Simulation summary

Crystal	Space group	System	Functional	Surface formation energy [J/m^2]
CdHg2Zn2Se5	Imm2, No. 44	(1 0 0) facet, 6.2 Å film	PBEsol	0.3
Nb5Cr4Al	P4/mmm, No. 123	(1 0 1) facet, 12.2 Å film	r2SCAN	2.2